First-principles data

PBE gives Si2GeO6 (space group C2) an atomic volume of 13.6 Å^3/atom.
PBE predicts that InAlO3 (space group R3c) (-0.5% biaxial strain in the (10-10) plane) has a unit cell dimension c of 13.45 angstrom, a calculated density of 6.017 g/cc, an average nearest-neighbor distance of 1.946 angstrom, a minimum distance from O to its nearest neighbors of 1.899 angstrom, a largest O–ligand distance in the first coordination shell of 2.309 angstrom and an εzz (z normal to the (10-10) plane) of 0.332 %.
PBEsol predicts that Pt2SnSi (space group Pmn21) has an electronic DOS in a window of about ±0.2 eV centered on the Fermi energy of 0.283 states/eV per atom.
LDA predicts that Ti2W3Cu (space group C2) (at 6 GPa) has a theoretical band gap of 0.00 eV.
SevenNet-l3i5 (machine-learned potential) gives MnZn2O3 (space group Cm) an atomic volume of 13.0 Å^3/atom.
LAK predicts that Nb2CuAl (space group Pmmm) (remark: doubtful) has an average vF of 3.821 10⁵ m/s.
PBEsol predicts that TaSiC2 (space group P3m1) has an electronic DOS in a window of about ±0.4 eV centered on the Fermi energy of 0.240 states/eV per atom.
PBEsol gives Ge2TiO6 (space group I4/mmm) a heat of formation of -1.71 eV per atom.
PET-OMat-S (machine-learned potential) predicts that Sn2CSi5 (space group Cmm2) has a heat of formation of 0.33 eV per atom.
LDA predicts that Ta2NbP3 (space group P-6m2) has a theoretical band gap of 0.00 eV.
PBEsol gives V2TaWC4 (space group C2/m) an electronic DOS in a window of about ±0.2 eV centered on the Fermi energy of 0.437 states/eV per atom.
PBEsol predicts that wurtzite aluminum arsenide (-2.4% uniaxial strain along [11-20]) has a static dielectric constant of 11.5. Experiment gives unstrained AlAs (zincblende, F-43m) a static permittivity of 10.06.
HSE06 predicts that an isolated sheet of TaOBrI has a theoretical band gap of 1.89 eV.
r2SCAN predicts that Mn7CoO12 (space group R-3) has a net magnetic moment μ of 1.47 Bohr magnetons per atom.
HSE06 gives ScAlN2 (space group R-3m) (on the lattice of InAlN2) a theoretical band gap of 2.10 eV.
MS2 gives Pt2Ni2GeSi3 (space group Pm) an electronic DOS in a window of about ±0.2 eV centered on the Fermi energy of 0.260 states/eV per atom.